## (1 0 0) tetragonal Ag7 Al1 surface (I4/mmm, #139), 4.0 Å film
DFT (LDA) results
DOS within ~0.2 eV of EF: 0.334 states/eV per atom

## monoclinic In2 S1 Se2 (C2/m, #12), free-standing 2D crystal, 2 layers
rVV10 results
effective mass of electrons: 0.14 m_0